At the r2SCAN ΔSCF on r2SCAN+rVV10 geometries level, a C atom (in C10H12HfLaO3; bonded to H, 2 C and La; one of 10 alike) of the adsorbed product of the step Hf-O-H* + LaCp3 → Hf-O-La(C5H5)2* + CpH (earlier: HfCl4 binds at O-H and loses Cl as HCl, then H2O replaces the grafted group's Cl with OH, releasing HCl (three times)) on SiO₂(101) (α-cristobalite, single SiOH: 4.9 nm⁻²) (coverage = 0.61/nm2) (remark: not checked against measurements; the product may have lower forms; less sure, as electrons probably drifted into a level that the hole pulls down) shows a core-level C 1s binding-energy shift (relative to C bonded to H, 2 C and La in gaseous LaCp3) of 0.06 eV.